the reaction Rh(hfac)(CO)2* → Rh(CF3C(O)CC(CF3)O)(CO)2* + H* on Rh(111) precovered with 10.2 Si per nm², 1.57 nm² cell, hfac: hexafluoroacetylacetonate by harmonic transition-state theory on optB88-vdW//rev-vdW-DF2 (remark: the same calculation in rev-vdW-DF2 missed its lab check on clean surfaces' barriers; the surface itself rearranges; the barrier may be too high, as the path starts above the reactants' lowest state; may be too fast, as any rise to the separated fragments isn't counted) => log10 of the forward rate constant in s⁻¹ at 200 °C 5.5, log10 of the forward rate constant in s⁻¹ at 300 °C 6.8, log10 of the forward rate constant in s⁻¹ at 400 °C 7.7
the reaction Ir(C2H4)* → Ir* + C2H4* on Ir(111) precovered with 5.8 N per nm², 1.03 nm² cell by harmonic transition-state theory on optB88-vdW//rev-vdW-DF2 (remark: the same calculation in rev-vdW-DF2 missed its lab check on clean surfaces' barriers; the surface itself rearranges; only an estimate, as no saddle converged) => log10 of the forward rate constant in s⁻¹ at 200 °C -9.1, log10 of the forward rate constant in s⁻¹ at 300 °C -5.5, log10 of the forward rate constant in s⁻¹ at 400 °C -2.9, log10(k_rev/s⁻¹) at 300 °C, per site at unit coverages 0.9
dissociation of adsorbed CH₃CH(CH₃)OH into adsorbed CH₃C(CH₃)OH and H on Br-precovered Mo(110) (5.3 Br atoms per nm²), A = 1.12 nm² by harmonic transition-state theory on r²SCAN+rVV10//rev-vdW-DF2 (remark: the same calculation in rev-vdW-DF2 missed its lab check on clean surfaces' barriers; the layer rearranges into a higher form than its reference, and a lower one may exist; may be too fast, as any rise to the separated fragments isn't counted) => log10 of the forward rate constant in s⁻¹ at 200 °C 0.5, log10 of the forward rate constant in s⁻¹ at 300 °C 2.6, log10 of the forward rate constant in s⁻¹ at 400 °C 4.1, log10(sr) at 300 °C, with sr the reactive sticking coefficient without blocking by the layer -7.3
the reaction CH3OH* → CH3O* + H* on Ru(10-15) precovered with 1.2 chd per nm², 1.69 nm² cell, chd: 1,3-cyclohexadiene by harmonic transition-state theory on optB88-vdW//rev-vdW-DF2 (remark: the same calculation in rev-vdW-DF2 missed its lab check on clean surfaces' barriers) => log10 of the forward rate constant in s⁻¹ at 200 °C 8.7, log10 of the forward rate constant in s⁻¹ at 300 °C 9.4, log10 of the forward rate constant in s⁻¹ at 400 °C 10.0, log10(k_rev/s⁻¹) at 300 °C, per site at unit coverages 1.0
reaction Al(N(CH3)2)2(iPr-amd)* → Al(N(CH3)2)(iPr-amd)* + N(CH3)2* on Al-terminated NiAl(100), iPr-amd: N,N'-diisopropylacetamidinate by harmonic transition-state theory on r²SCAN+rVV10//rev-vdW-DF2 (remark: the same calculation in rev-vdW-DF2 missed its lab check on barriers) => log10 of the forward rate constant in s⁻¹ at 200 °C 7.4, log10 of the forward rate constant in s⁻¹ at 300 °C 8.7, log10 of the forward rate constant in s⁻¹ at 400 °C 9.6, log10(k_rev/s⁻¹) at 300 °C, per site at unit coverages 2.6, log10 of the reactive sticking coefficient at 300 °C 0.0